r2SCAN+U gives CsCrV$_2$O$_7$ (space group No. 13) a r2SCAN+U BTE phonon MFP at 50% thermal conductivity accumulation at 300 K of 13.8 nm and a r2SCAN+U BTE 4ph share of heat-carrying phonon scattering at T = 300 K of 7.6 %.
r2SCAN+U predicts that Cu$_6$CrO$_8$ (space group No. 225) has a r2SCAN+U BTE phonon MFP at 50% thermal conductivity accumulation at 300 K of 75.6 nm and a r2SCAN+U BTE 4ph share of heat-carrying phonon scattering at T = 300 K of 3.8 %.
r2SCAN+U predicts that ZnMnTeO6 (space group P-31c) has a r2SCAN+U BTE phonon MFP at 50% thermal conductivity accumulation at 300 K of 37.2 nm and a r2SCAN+U BTE 4ph share of heat-carrying phonon scattering at T = 300 K of 11.6 %.
r2SCAN+U predicts that inverse spinel nickel gallium oxide (space group No. 74) has a r2SCAN+U BTE phonon MFP at 50% thermal conductivity accumulation at 300 K of 247.0 nm and a r2SCAN+U BTE 4ph share of heat-carrying phonon scattering at T = 300 K of 3.2 %.